Computed values

With PBEsol on HSE06 geometries, we obtain for a Lu substitutional on Hf complexed with a Nb substitutional on Hf in monoclinic HfO<sub>2</sub> [No. 14] (charge +1, spin 1/2, about C1 symmetry, nucleus: Hf with 7 O at 2.03 to 2.29 Å, 2.14 Å from the atom with the most spin) a net unpaired spin inside the atomic Voronoi polyhedron of -0.010 electrons.
Calculations on a Be substitutional on Si complexed with a Ti substitutional on Si in 4H-SiC (4H polytype, charge -1, spin 1/2, on the hexagonal site of Si and the quasi-cubic site of Si, about C1 symmetry, nucleus: Si with 4 C at 1.86 to 1.90 Å, 1.86 Å from the atom with the most spin, the 2nd highest in isotropic coupling's size of 3 such) with HSE yield a net unpaired spin inside the atomic Voronoi polyhedron of 0.004 electrons, a local s-channel spin population (PAW-sphere projection) of -0.003 electrons, a local p-channel spin population (PAW-sphere projection) of -0.007 electrons and a d-orbital spin population in the atom's PAW sphere of 0.009 electrons.